Task: estimate the r2SCAN+rVV10 result for P3121 BiPO4(0001) on P63mc InN(0001)A.
Answer: interface dipole 1.30 eV